First-principles data

- near-interface Ga vacancy, Si3N4 on the polar faces of Al0.25Ga0.75N, d = 0.7 Å from interface 1 on the Al0.25Ga0.75N side, metal-polar Al0.25Ga0.75N (0001) contacting Si3N4, 4×N coordination: DFT-r2SCAN (remark: one site in one model; the same calculation in HSE06 missed its lab check) E(-1/-2) − EV, with EV of Al0.25Ga0.75N 1.77 eV, E(-2/-3) − EV, with EV of Al0.25Ga0.75N 2.32 eV